Simulation summary

| Compound | Space group | System | Functional | Remark | E_vac − E_F [eV] |
|---|---|---|---|---|---|
| cubic SrLaAuGe (110) surface | F-43m, cubic | 7.9 Å thick | HSE06 | - | 3.04 |
| Ti2Pt | - | thin film exposing the (100) face, thickness: approx. 8 Å | MS0 | - | 3.73 |
| tetragonal WRu3 (100) surface | I4/mmm, tetragonal | 7.6 Å thick | optB88-vdW | - | 4.93 |
| Ta6Cr5Mn | Immm | (001) surface, 13.0 Å film | r²SCAN+rVV10 | - | 4.85 |
| cubic BaZn (110) surface | Pm-3m, cubic | 5.6 Å thick | vdW-DF-cx | - | 0.82 |
| tetragonal Ca5Mg4Y (101) surface | P4/mmm, tetragonal | 11.4 Å thick | GGA-PBEsol | - | 3.06 |
| tetragonal LaNiCuSi2 (100) surface | P4/nmm, tetragonal | 4.1 Å thick | optPBE-vdW | - | 3.06 |
| tetragonal AgCu7 (100) surface | I4/mmm, tetragonal | 3.7 Å thick | GGA-PBEsol | - | 4.69 |
| La3Pd | Cmcm | (110) surface, 11.0 Å film | r²SCAN+SOC | - | 2.66 |
| CaLaPt4In2 | P-6m2 | (11-20) surface, 4.6 Å film | HSE06 | - | 3.49 |
| trigonal Pd2Cu7 (11-20) surface | P-31m, trigonal | 4.5 Å thick | HISS | doubtful | 4.54 |
| monoclinic Y2Mo2Ge2C (100) surface | C2/m, monoclinic | 9.2 Å thick | LDA | - | 3.78 |
| monoclinic Zr2In (001) surface | C2/m, monoclinic | 20.7 Å thick | HSE06 | - | 3.58 |
| hexagonal ScZr3In3 (0001) surface | P6_3/m, hexagonal | 12.2 Å thick | LDA | - | 4.18 |
| orthorhombic TaNb2Ge6 (001) surface | C222, orthorhombic | 20.2 Å thick | HSE06 | - | 4.36 |
| Au8Ag3 | - | thin film exposing the (100) face, t_film ≈ 13 Å, surface ∥ parent {510}_cubic, outermost Au → Pt | GGA-PBEsol | - | 5.14 |
| rhombohedral Ca4RhAu3 (10-10) surface | R-3m, rhombohedral | 5.7 Å thick | GGA-PBEsol | - | 2.95 |
| trigonal IrPt2 (10-10) surface | P-3m1, trigonal | 16.7 Å thick | r²SCAN+SOC | - | 5.49 |
| BaCoSi2 | - | thin film exposing the (100) face, roughly 10 angstroms thick, using the ordered phase's crystallographic axes | SOGGA | - | 3.11 |
| L12 TaIr3 (311) surface | - | 4.7 Å thick | r²SCAN | - | 4.87 |
| CaIrPtSi2 | P4/nmm | (100) surface, 4.1 Å film | MVS | - | 4.04 |
| tetragonal LaYAl2 (110) surface | P4/mmm, tetragonal | 15.5 Å thick | vdW-DF3-opt1 | - | 3.23 |
| CaMg4Ag2 | P42/mnm | (001) surface, 9.1 Å film | HSE06 | doubtful: the k-mesh, or the interpolation on it, may be too coarse | 3.51 |
| orthorhombic Ba2PtSi (010) surface | Amm2, orthorhombic | 10.1 Å thick | GGA-PBEsol | - | 2.56 |